DFT results

DFT-r2SCAN gives tetragonal TiPt₅Zn₂ (P4/mmm) a crystal density of 16.39 g cm⁻³, a ΔE vs. competing phases of 8 meV atom⁻¹, an energy of cohesion of 5.27 eV per atom and a density of states at the Fermi level of 0.23 per eV per atom.

DFT-r2SCAN gives trigonal Hf₂ON₂ (P3̄c1) a crystal density of 10.60 g cm⁻³, a ΔE vs. competing phases of 90 meV atom⁻¹ and an energy of cohesion of 7.41 eV per atom.